Simulation summary

* SnGeSeTe (space group Cc), Tl substituting for Sn, 1 in 8: HSE06 hybrid DFT computed E_LUMO − E_HOMO 0.000 eV
* Au₈Ba₁₉Bi₄La (space group No. 12): vdW-DF-cx computed E_LUMO − E_HOMO 0.000 eV
* HfTi2Te6, V substituting for Ti in a sheet, 1 in 8: HSE06 hybrid DFT (remark: doubtful: the moment doesn't fit the electron count, so bands are partly filled on this k-mesh) computed E_LUMO − E_HOMO 0.000 eV, total magnetic moment per cell 2.807 Bohr magnetons, highest spin moment of any atom 2.571 Bohr magnetons
* Al₅As₃GaSb₃ (space group No. 6), neutral Sb vacancy (V_Sb) (site 2 of 3), 24-atom cell: DFT-LDA computed E_LUMO − E_HOMO 0.000 eV
* ζ-O₅V₂, neutral H at an interstitial site (Hᵢ), 42-atom cell: DD-RSH-CAM computed E_LUMO − E_HOMO 3.785 eV, total magnetic moment per cell 1 Bohr magnetons, highest spin moment of any atom 0.820 Bohr magnetons
* Ba₃O₅Si (space group No. 140), Pt atom occupying a Si lattice site (Pt_Si), 1 in 4: DD-RSH-CAM computed E_LUMO − E_HOMO 3.290 eV, total magnetic moment per cell 2 Bohr magnetons, highest spin moment of any atom 0.734 Bohr magnetons
* In2AlGa5As6Sb2 (space group P3m1), middle pair: DFT (PBEsol) computed E_LUMO − E_HOMO 0.000 eV
* Bi₃Ge₂SbTe₈ (space group No. 1), neutral Te on the Bi site (Te_Bi) (site 1 of 3), 28-atom cell: vdW-DF-cx computed E_LUMO − E_HOMO 0.000 eV
* CdHg₂S₂Se (space group No. 36): PBEsol+D3(BJ) computed E_LUMO − E_HOMO 0.000 eV
* B₂NbO₆Rb (space group No. 31), Mo atom occupying a Nb lattice site (Mo_Nb), 1 in 4: DD-RSH-CAM computed E_LUMO − E_HOMO 4.566 eV, total magnetic moment per cell 1 Bohr magnetons, highest spin moment of any atom 0.934 Bohr magnetons
* NbO₁₀Ta₂V (space group No. 38), neutral native vanadium interstitial, 28-atom cell: r2SCAN meta-GGA computed E_LUMO − E_HOMO 0.634 eV
* AlAs₄In₅P₂ (space group No. 156), Ti atom occupying an In lattice site (Ti_In) (site 2 of 5), 5% Ti: HSE12s computed E_LUMO − E_HOMO 1.031 eV, total magnetic moment per cell 1 Bohr magnetons, highest spin moment of any atom 0.910 Bohr magnetons
* Bi₂O₂Te (space group No. 139), Mg atom occupying a Bi lattice site (Mg_Bi), 25% Mg: DFT (PBEsol) computed E_LUMO − E_HOMO 0.000 eV
* CaF₆InV (space group No. 149), neutral native F interstitial (Fᵢ), 27-atom cell: CAM-B3LYP computed E_LUMO − E_HOMO 0.000 eV, total magnetic moment per cell 5 Bohr magnetons, highest spin moment of any atom 1.609 Bohr magnetons
* TiGaF5 (space group C2/c): HSE06 hybrid DFT computed E_LUMO − E_HOMO 2.611 eV
* wurtsalt ZnZrN2 (space group P3m1), Ge substituting for N (6-fold site), 1 in 18: GW (G0W0 from HSE06) computed E_LUMO − E_HOMO 0.946 eV
* Y3ScIn4N8 (space group Cm), Pb substituting for In (site 3 of 4), 1 in 8: MS-B86bl computed E_LUMO − E_HOMO 0.000 eV
* Ge₂Si₅Sn (space group No. 38): mBEEF computed E_LUMO − E_HOMO 0.155 eV
* As₃BGa₄Sb₂ (space group No. 160), neutral As vacancy (V_As) (site 1 of 3), 40-atom cell: HSE06 hybrid DFT computed E_LUMO − E_HOMO 0.000 eV
* In₁₅NiSe₁₆ (space group No. 156): HISS computed E_LUMO − E_HOMO 0.119 eV, highest spin moment of any atom 1.656 Bohr magnetons
* inverse Heusler AlCoMn₂: DFT (PBEsol) (remark: doubtful) computed E_LUMO − E_HOMO 0.000 eV
* Nb₅P₈Ta₃ (space group No. 38), Ti atom occupying a Nb lattice site (Ti_Nb) (site 3 of 4), 1 in 10: HSE06 hybrid DFT computed E_LUMO − E_HOMO 0.000 eV
* HfO₂ (space group No. 137), vanadium atom occupying a Hf lattice site, 6.25% V: r2SCAN meta-GGA computed E_LUMO − E_HOMO 0.796 eV
* chalcopyrite Sb₂SnZn: BEEF-vdW computed E_LUMO − E_HOMO 0.000 eV
* La3Cu3Sb4 (space group I-43d), Y substituting for La, 1 in 12: N12 computed E_LUMO − E_HOMO 0.178 eV
* Sr2MnSi2O7 (space group P-421m), neutral Si vacancy, 48-atom cell: HSE12s computed E_LUMO − E_HOMO 1.404 eV, total magnetic moment per cell 16 Bohr magnetons, highest spin moment of any atom 3.493 Bohr magnetons
* MoSeTe₇W₃ (space group No. 156), neutral Se on the W site (Se_W) (site 1 of 3), 36-atom cell: r2SCAN+rVV10 computed E_LUMO − E_HOMO 0.000 eV
* BiO₄Te (space group No. 5), Sn atom occupying a Bi lattice site (Sn_Bi) (site 3 of 3), 1 in 4: HSE03 computed E_LUMO − E_HOMO 1.040 eV, total magnetic moment per cell 1 Bohr magnetons, highest spin moment of any atom 0.263 Bohr magnetons
* 2H β-CCuNS, Hf atom occupying a Cu lattice site (Hf_Cu), 1 in 8: DD-r2SCANH computed E_LUMO − E_HOMO 1.897 eV, total magnetic moment per cell 3 Bohr magnetons, highest spin moment of any atom 0.616 Bohr magnetons
* HgSe (space group No. 136), Li atom occupying a Hg lattice site (Li_Hg), 1 in 16: DFT-LDA computed E_LUMO − E_HOMO 0.000 eV
* FeNiSb₆ (space group No. 12): DFT (PBEsol) computed E_LUMO − E_HOMO 0.000 eV
* hexagonal perovskite Ba₅O₁₅Ta₄, Na atom occupying a Ba lattice site (Na_Ba) (site 1 of 3), 1 in 5: HISS computed E_LUMO − E_HOMO 0.000 eV, highest spin moment of any atom 0.116 Bohr magnetons